DFT results

Within PET-OMat-S (machine-learned potential), Pt1 Ta1 in R-3m is found to have an elastic Debye temperature of 246.3 K.

Ga1 In3 Se2 Y4 in Pm was studied in PET-OMat-S (machine-learned potential) (remark: without LO-TO splitting), where its top optical phonon equals 221 cm⁻¹.